Q: What does DFT (r2SCAN) give for polar orthorhombic (Pca21) ZrO2 with In on 6.25% of the cation sites and compensating vacancies on 1.56% of the O sites (stress-free, one quasi-random Zr30In2O63 cell)?
A: The mean static permittivity (at fixed strain) is 25.4, the static permittivity along the long axis a (at fixed strain) is 21.3, the static permittivity along b (at fixed strain) is 26.9 and the static permittivity along the polar axis c (at fixed strain) is 28.2.

Q: What does DFT (LDA) give for a coherent rutile TiO2/ZrO2 multilayer with periodic (001) stacking (3 and 1 cation planes in turn, stress-free, space group Imma, the ideal rutile cell's axes a ≤ b, single domain at 0 K and fixed strain) (remark: the same calculation in r2SCAN+rVV10 missed its lab check; undoped rutile TiO2 comes out much too soft)?
A: The mean static permittivity is 107, the static permittivity normal to the layers is 192, the static permittivity along a is 64.2, the static permittivity along b is 64.2 and the static permittivity along c is 192.

Q: What does DFT (LDA) give for tetragonal (P42/nmc) Hf0.5Zr0.5O2 with uncompensated O vacancies on 3.12% of the O sites (clamped to the polar phase's (111) plane at +2% biaxial strain, in its own lowest orientation, one quasi-random Hf16Zr16O62 cell) (remark: the same calculation in r2SCAN+rVV10 missed its lab check; the tetragonal cell is distorted, and is tetragonal only on average)?
A: The mean static permittivity (at fixed strain) is 34.3, the static permittivity normal to the film (at fixed strain, with its fourfold axis at about 55° to the film's normal) is 36.0, the lowest principal static permittivity (at fixed strain) is 20.2, the middle principal static permittivity (at fixed strain) is 37.4 and the highest principal static permittivity (at fixed strain) is 45.3.

Task: estimate the DFT (LDA) result for La- and H-doped o-ZrO2 (Pca2₁), La on 6.25% of cation sites and H on 3.12% of anion sites (stress-free, one quasi-random Zr30La2O62H2 cell).
Answer: mean static permittivity (at fixed strain) 24.7, static permittivity along the long axis a (at fixed strain) 21.3, static permittivity along b (at fixed strain) 26.4 and static permittivity along the polar axis c (at fixed strain) 26.5

Task: estimate the r2SCAN+rVV10 result for P42/nmc HfO2 containing 6.25 cation% Al, 3.12 cation% Si and compensating vacancies on 1.56% of O sites (stress-free, one quasi-random Hf29Al2SiO63 cell) (remark: this method missed its lab check; the tetragonal cell is distorted, and is tetragonal only on average).
Answer: mean static permittivity (at fixed strain) 28.5, lowest principal static permittivity (at fixed strain) 18.4, middle principal static permittivity (at fixed strain) 30.9 and highest principal static permittivity (at fixed strain) 36.3

Q: What does r2SCAN+rVV10 give for monoclinic (P21/c) ZrO2 with Ba on 9.38% of the cation sites and compensating vacancies on 4.69% of the O sites (stress-free, one quasi-random Zr29Ba3O61 cell)?
A: The mean static permittivity (at fixed strain) is 20.5, the lowest principal static permittivity (at fixed strain) is 17.2, the middle principal static permittivity (at fixed strain) is 22.0 and the highest principal static permittivity (at fixed strain) is 22.5.

Task: estimate the DFT (PBEsol) result for m-phase ZrO2 with P21/c symmetry (clamped to the polar phase's (111) plane at +3% biaxial strain, in its own lowest orientation) (remark: not checked against measurements).
Answer: mean static permittivity (at fixed strain) 22.4, static permittivity normal to the film (at fixed strain, with its long axis at about 55° to the film's normal, its twofold axis at about 55° to the film's normal and the normal within its obtuse angle) 22.5, mean optical permittivity 5.46, lowest principal static permittivity (at fixed strain) 18.1, middle principal static permittivity (at fixed strain) 23.7 and highest principal static permittivity (at fixed strain) 25.5

Task: estimate the DFT (LDA) result for Sc/Mo co-substituted rutile TiO2 (2 Sc and 1 Mo per 8 f.u., each replacing one Ti) (lowest arrangement found, stress-free, space group Imm2, the ideal rutile cell's axes a ≤ b, single domain at 0 K and fixed strain) (remark: the same calculation in r2SCAN+rVV10 missed its lab check; the cell is polar, so this may be a frozen ferroelectric's response; undoped rutile TiO2 comes out much too soft).
Answer: mean static permittivity 53.7, static permittivity along a 52.6, static permittivity along b 52.6 and static permittivity along c 56.0

Q: What does DFT (r2SCAN) give for polar o-ZrO2 with 6.25% of the cations replaced by Ge ((001) film at 0% biaxial strain, one quasi-random Zr30Ge2O64 cell) (remark: not checked against measurements)?
A: The mean static permittivity (at fixed strain) is 28.0, the static permittivity normal to the film (at fixed strain) is 32.3, the mean optical permittivity is 4.97, the static permittivity along the long axis a (at fixed strain) is 20.7, the static permittivity along b (at fixed strain) is 31.0 and the static permittivity along the polar axis c (at fixed strain) is 32.3.

Q: What does DFT (LDA) give for gadolinium and tantalum co-doped Hf0.5Zr0.5O2, monoclinic P21/c polymorph, 12.5% and 12.5% of cation sites respectively (stress-free, one quasi-random Hf12Zr12Gd4Ta4O64 cell)?
A: The mean static permittivity (at fixed strain) is 19.5, the lowest principal static permittivity (at fixed strain) is 15.6, the middle principal static permittivity (at fixed strain) is 20.4 and the highest principal static permittivity (at fixed strain) is 22.5.

Q: What does DFT (PBEsol) give for polar o-Hf0.5Zr0.5O2 with 25% of the cations replaced by Ti (stress-free, one quasi-random Hf12Zr12Ti8O64 cell)?
A: The mean static permittivity (at fixed strain) is 33.9, the static permittivity along the long axis a (at fixed strain) is 27.7, the static permittivity along b (at fixed strain) is 39.4 and the static permittivity along the polar axis c (at fixed strain) is 34.4.

Q: What does DFT (LDA) give for SrSnO3 in its perovskite form ((001) film at -2% biaxial strain, space group P21/m, pseudocubic axes a ≤ b, single domain at 0 K and fixed strain) (remark: not checked against measurements)?
A: The mean static permittivity is 15.3, the static permittivity normal to the film is 17.0, the static permittivity along a is 13.9, the static permittivity along b is 14.9 and the static permittivity along c is 17.0.

Task: estimate the DFT (LDA) result for polar Pca2₁ ZrO2 with cation-site fractions of 6.25% Sc and 6.25% V (stress-free, one quasi-random Zr28Sc2V2O64 cell).
Answer: mean static permittivity (at fixed strain) 34.7, static permittivity along the long axis a (at fixed strain) 35.5, static permittivity along b (at fixed strain) 31.3 and static permittivity along the polar axis c (at fixed strain) 37.5

Q: What does DFT (PBEsol) give for monoclinic ZrO2, space group P21/c, with Ti substituted on 6.25% of the cation sublattice (clamped to the polar phase's (001) plane at +2% biaxial strain, in its own lowest orientation, one quasi-random Zr30Ti2O64 cell) (remark: not checked against measurements)?
A: The mean static permittivity (at fixed strain) is 21.6, the static permittivity normal to the film (at fixed strain, with its long axis in the film's plane and its twofold axis in the film's plane) is 25.1, the mean optical permittivity is 5.40, the lowest principal static permittivity (at fixed strain) is 17.8, the middle principal static permittivity (at fixed strain) is 21.9 and the highest principal static permittivity (at fixed strain) is 25.2.

Q: What does DFT (PBEsol) give for aluminum and niobium co-doped ZrO2, monoclinic P21/c polymorph, 12.5% and 12.5% of cation sites respectively (stress-free, one quasi-random Zr24Al4Nb4O64 cell)?
A: The mean static permittivity (at fixed strain) is 21.8, the lowest principal static permittivity (at fixed strain) is 18.0, the middle principal static permittivity (at fixed strain) is 22.8 and the highest principal static permittivity (at fixed strain) is 24.7.

Q: What does DFT (PBEsol) give for polar orthorhombic (Pca21) ZrO2 with Bi on 18.8% of the cation sites and compensating vacancies on 4.69% of the O sites (stress-free, one quasi-random Zr26Bi6O61 cell) (remark: a more distorted form of the stress-free polar phase is lower)?
A: The mean static permittivity (at fixed strain) is 32.0, the static permittivity along the long axis a (at fixed strain) is 26.8, the static permittivity along b (at fixed strain) is 32.6 and the static permittivity along the polar axis c (at fixed strain) is 36.5.

Q: What does hybrid DFT (HSE06) give for indium and tantalum co-doped ZrO2, monoclinic P21/c polymorph, 6.25% and 6.25% of cation sites respectively (stress-free, one quasi-random Zr28In2Ta2O64 cell)?
A: The mean static permittivity (at fixed strain) is 19.7, the lowest principal static permittivity (at fixed strain) is 16.4, the middle principal static permittivity (at fixed strain) is 20.5 and the highest principal static permittivity (at fixed strain) is 22.2.

Task: estimate the DFT (LDA) result for polar orthorhombic (Pca21) Hf0.5Zr0.5O2 with Ga on 12.5% of the cation sites and compensating vacancies on 3.12% of the O sites ((111) film at 0% biaxial strain, one quasi-random Hf14Zr14Ga4O62 cell) (remark: not checked against measurements).
Answer: mean static permittivity (at fixed strain) 24.9, static permittivity normal to the film (at fixed strain) 27.8, mean optical permittivity 5.16, static permittivity along the long axis a (at fixed strain) 20.2, static permittivity along b (at fixed strain) 24.8 and static permittivity along the polar axis c (at fixed strain) 29.7

Q: What does DFT (PBEsol) give for anatase TiO2 with 2 Sc for Ti and 2 interstitial Li in 8 formula units (lowest arrangement found, stress-free, space group P-1, the ideal anatase cell's axes a ≤ b, single domain at 0 K and fixed strain) (remark: the same calculation in r2SCAN+rVV10 missed its lab check; functionals give different space groups)?
A: The mean static permittivity is 50.0, the static permittivity along a is 45.9, the static permittivity along b is 81.2 and the static permittivity along c is 22.8.

Task: estimate the DFT (r2SCAN) result for lutetium and tantalum co-doped Hf0.5Zr0.5O2, monoclinic P21/c polymorph, 12.5% and 12.5% of cation sites respectively (stress-free, one quasi-random Hf12Zr12Lu4Ta4O64 cell).
Answer: mean static permittivity (at fixed strain) 19.4, lowest principal static permittivity (at fixed strain) 15.8, middle principal static permittivity (at fixed strain) 20.2 and highest principal static permittivity (at fixed strain) 22.2

Task: estimate the r2SCAN+rVV10 result for tetragonal (P42/nmc) Hf0.5Zr0.5O2 with Y on 6.25% of the cation sites and compensating vacancies on 1.56% of the O sites (clamped to the polar phase's (111) plane at +1% biaxial strain, in its own lowest orientation, one quasi-random Hf15Zr15Y2O63 cell) (remark: this method missed its lab check; the tetragonal cell is distorted, and is tetragonal only on average).
Answer: mean static permittivity (at fixed strain) 36.8, static permittivity normal to the film (at fixed strain, with its fourfold axis at about 55° to the film's normal) 30.1, lowest principal static permittivity (at fixed strain) 20.1, middle principal static permittivity (at fixed strain) 37.0 and highest principal static permittivity (at fixed strain) 53.4

Task: estimate the DFT (LDA) result for polar orthorhombic (Pca21) ZrO2 with Y on 6.25% of the cation sites and compensating vacancies on 1.56% of the O sites ((111) film at +1% biaxial strain, one quasi-random Zr30Y2O63 cell) (remark: not checked against measurements).
Answer: mean static permittivity (at fixed strain) 26.5, static permittivity normal to the film (at fixed strain) 26.3, mean optical permittivity 5.40, static permittivity along the long axis a (at fixed strain) 21.8, static permittivity along b (at fixed strain) 27.7 and static permittivity along the polar axis c (at fixed strain) 30.1

Q: What does r2SCAN+rVV10 give for polar orthorhombic (Pca21) HfO2 with Be on 3.12% of the cation sites and compensating vacancies on 1.56% of the O sites ((001) film at +2% biaxial strain, one quasi-random Hf31BeO63 cell) (remark: not checked against measurements)?
A: The mean static permittivity (at fixed strain) is 23.2, the static permittivity normal to the film (at fixed strain) is 23.7, the mean optical permittivity is 4.64, the static permittivity along the long axis a (at fixed strain) is 19.7, the static permittivity along b (at fixed strain) is 26.1 and the static permittivity along the polar axis c (at fixed strain) is 23.7.

Q: What does DFT (r2SCAN) give for HfO2 in the polar orthorhombic Pca2_1 phase ((111) film at +3% biaxial strain) (remark: not checked against measurements)?
A: The mean static permittivity (at fixed strain) is 26.9, the static permittivity normal to the film (at fixed strain) is 23.9, the mean optical permittivity is 4.68, the static permittivity along the long axis a (at fixed strain) is 20.6, the static permittivity along b (at fixed strain) is 29.7 and the static permittivity along the polar axis c (at fixed strain) is 30.4.